| Crystal | Space group | Theory | Magnetic moment [μB/atom] |
|---|---|---|---|
| TiPd3Zn2 | P4/mmm | DFT (LDA) | 0.00 |
| tetragonal CuRh$_2$Zn intermetallic | I$\bar{4}$m2, tetragonal | DFT-PBEsol | 0.10 |